First-principles data

Calculations on a P dopant on a N site (P_N) in β-trisilicon tetranitride (N site with 3 Si ligands, mean bond length 1.73 Å, net spin moment 1 μB when the charge is +1 and 0 μB when it is 0, metastable geometry at charge 0) with HSE (remark: one charge is never the lowest (negative U); such energies were too low in their lab check) yield a vertical emission energy if radiative (electron capture at charge +1) of 2.97 eV, a vertical photoionization energy (electron release from charge 0) of 4.52 eV, a vertical emission energy if radiative (hole capture at charge 0) of 1.25 eV and a vertical photoionization energy (hole release from charge +1) of 2.80 eV.

With HSE, we obtain for Li on Hf's site in monoclinic HfO2 (P21/c) (net spin 1 μB at charge 0 and 0 μB at charge -1) (remark: such energies were too low in their lab check) a vertical emission energy if radiative (electron capture at charge 0) of 2.61 eV.

With HISS, we obtain for a Hg dopant on a Ga site (Hg_Ga) in β-gallia (Ga site with 6 O ligands, mean bond length 2.00 Å, net spin moment 2 μB when the charge is +1 and 1 μB when it is 0) (remark: the host also self-traps holes; such values missed their lab check) a vertical emission energy if radiative (hole capture at charge 0) of 0.63 eV and a vertical photoionization energy (hole release from charge +1) of 2.49 eV.

Calculations on N on Ge's site in diamond-cubic Ge (Fd-3m) (net spin 0 μB at charge +1 and 1 μB at charge 0) with DD-r²SCAN (remark: such values missed their lab check) yield a vertical emission energy if radiative (electron capture at charge +1) of 0.46 eV, a vertical photoionization energy (electron release from charge 0) of 0.52 eV, a vertical emission energy if radiative (hole capture at charge 0) of 0.18 eV and a vertical photoionization energy (hole release from charge +1) of 0.24 eV.

Calculations on a P dopant on an O site (P_O) in alpha-quartz silicon dioxide (P3₂21) (μ_tot(q = +4) = 1 μB, μ_tot(q = +3) = 0 μB, q = +3 in a metastable atomic configuration) with HISS (remark: it has rearranged away from the named sites; one charge is never the lowest (negative U); a lower electronic state was found; an unsure charge correction; such values missed their lab check) yield a vertical emission energy if radiative (electron capture at charge +4) of 3.80 eV, a vertical photoionization energy (electron release from charge +3) of 6.20 eV, a vertical emission energy if radiative (hole capture at charge +3) of 2.77 eV and a vertical photoionization energy (hole release from charge +4) of 5.18 eV.

Calculations on an Os dopant on a Ga site (Os_Ga) in indium gallium zinc oxide (P2/m) (cation-ordered structure, total magnetic moment 2 μB for q = +3 and 1 μB for q = +2) with DD-r²SCAN (remark: such values missed their lab check) yield a vertical emission energy if radiative (electron capture at charge +3) of 1.52 eV, a vertical photoionization energy (electron release from charge +2) of 3.49 eV, a vertical emission energy if radiative (hole capture at charge +2) of 0.59 eV and a vertical photoionization energy (hole release from charge +3) of 2.57 eV.

Calculations on vanadium (V, which isn't a vacancy) on Si's site in 4H-SiC (P63mc) (on the quasi-cubic site of Si, net spin 0 μB at charge +1 and 1 μB at charge 0) with HSE (remark: such energies were too low in their lab check) yield a vertical emission energy if radiative (electron capture at charge +1) of 1.72 eV, a vertical photoionization energy (electron release from charge 0) of 2.44 eV, a vertical emission energy if radiative (hole capture at charge 0) of 0.70 eV and a vertical photoionization energy (hole release from charge +1) of 1.42 eV.

With HISS, we obtain for N in an interstitial position (Nᵢ) in diamond cubic elemental silicon (μ_tot(q = 0) = 1 μB, μ_tot(q = -1) = 0 μB, q = 0 in a metastable atomic configuration) (remark: such values missed their lab check) a vertical emission energy if radiative (electron capture at charge 0) of 0.71 eV, a vertical photoionization energy (electron release from charge -1) of 1.04 eV, a vertical emission energy if radiative (hole capture at charge -1) of 0.38 eV and a vertical photoionization energy (hole release from charge 0) of 0.72 eV.

Calculations on a defect pair of H in an interstitial position and a vacant O site (Hᵢ–Va_O) in wurtzite zinc(II) oxide (P6₃mc) (μ_tot(q = +2) = 1 μB, μ_tot(q = +1) = 0 μB, q = +1 in a metastable atomic configuration) with r²SCAN (remark: one charge is never the lowest (negative U); the pair isn't bound at some charges; one charge would lose its carrier to a band; such energies were too low in their lab check) yield a vertical emission energy if radiative (electron capture at charge +2) of 0.33 eV and a vertical photoionization energy (hole release from charge +2) of 0.92 eV.

Calculations on an Os dopant on a Zr site (Os_Zr) in monoclinic zirconium oxide (total spin moment of 3 μB in the +1 charge state and 2 μB in the 0 charge state) with HISS (remark: such values missed their lab check) yield a vertical emission energy if radiative (electron capture at charge +1) of 2.05 eV and a vertical photoionization energy (electron release from charge 0) of 3.91 eV.

Calculations on a Li dopant on a Ga site (Li_Ga) in α-gallium(III) nitride (total spin moment of 2 μB in the 0 charge state and 1 μB in the -1 charge state) with DD-r²SCAN (remark: such values missed their lab check) yield a vertical emission energy if radiative (electron capture at charge 0) of 2.07 eV and a vertical photoionization energy (hole release from charge 0) of 1.62 eV.

With HISS, we obtain for C on N's site in wurtzite AlN (P63mc) (net spin 1 μB at charge 0 and 0 μB at charge -1) (remark: this level is far from its measurements; such values missed their lab check) a vertical emission energy if radiative (electron capture at charge 0) of 3.54 eV, a vertical photoionization energy (electron release from charge -1) of 5.30 eV, a vertical emission energy if radiative (hole capture at charge -1) of 1.32 eV and a vertical photoionization energy (hole release from charge 0) of 3.07 eV.

With DD-r²SCAN, we obtain for C in an interstitial position (Cᵢ) in alpha-aluminium oxide (μ_tot(q = +1) = 1 μB, μ_tot(q = 0) = 0 μB, q = +1 in a metastable atomic configuration) (remark: one charge is never the lowest (negative U); a lower electronic state was found; such values missed their lab check) a vertical emission energy if radiative (electron capture at charge +1) of 3.75 eV, a vertical photoionization energy (electron release from charge 0) of 6.90 eV, a vertical emission energy if radiative (hole capture at charge 0) of 3.25 eV and a vertical photoionization energy (hole release from charge +1) of 6.40 eV.

Calculations on a W dopant on a Hf site (W_Hf) in ordered Hf₀.₅Zr₀.₅O₂ (Pc) (total spin moment of 1 μB in the -3 charge state and 0 μB in the -4 charge state) with r²SCAN (remark: a lower electronic state was found; one charge would lose its carrier to a band; the host also self-traps holes; such energies were too low in their lab check) yield a vertical emission energy if radiative (hole capture at charge -4) of 3.46 eV.

Calculations on a Hg dopant on a Si site (Hg_Si) in zinc blende Si₀.₅Ge₀.₅ (ordered compound, not a random alloy, M_tot(q = +1) = 3 μB, M_tot(q = 0) = 2 μB) with HISS (remark: the spin is unsure; such values missed their lab check) yield a vertical emission energy if radiative (electron capture at charge +1) of 1.04 eV, a vertical photoionization energy (electron release from charge 0) of 1.32 eV and a vertical photoionization energy (hole release from charge +1) of 0.31 eV.

With DD-r²SCAN, we obtain for a Zn dopant on a La site (Zn_La) in A-type lanthanum(III) oxide (total spin moment of 2 μB in the +1 charge state and 1 μB in the 0 charge state) (remark: the same atoms are lower as another defect; such values missed their lab check) a vertical emission energy if radiative (electron capture at charge +1) of 3.67 eV.